First-principles data

| Compound | Case | Method | Remark | Areal density of N(film)–V(electrode) contacts [per nm²] | Minimum distance between N in the film and V in the electrode [Å] | Mean interfacial bond length between film N and electrode V [Å] | Areal density of Al(film)–V(electrode) contacts [per nm²] | Minimum distance between Al in the film and V in the electrode [Å] | Mean interfacial bond length between film Al and electrode V [Å] |
|---|---|---|---|---|---|---|---|---|---|
| wurtzite-type Al0.86Sc0.14N(0001) capacitor with N-terminated VN(111) electrodes at zero bias | monodomain film with 8 cation planes and abrupt contacts, minority cation ordered in zigzag chains, mismatch taken up by straining the rocksalt VN, contact at the tail end of P | r²SCAN+rVV10 | not checked against measurements; an electrode reconstructed | 9.9 | 1.88 | 2.11 | 9.9 | 2.62 | 2.82 |